Calculated properties

BaPdH3 in P63/mmc | DFT-r2SCAN | atomic volume 14.4 Å^3/atom
MnCl3 in R-3 | r²SCAN+U | volumetric mass density 3.01 g/cm3 | energy relative to the most stable decomposition products 82 meV atom⁻¹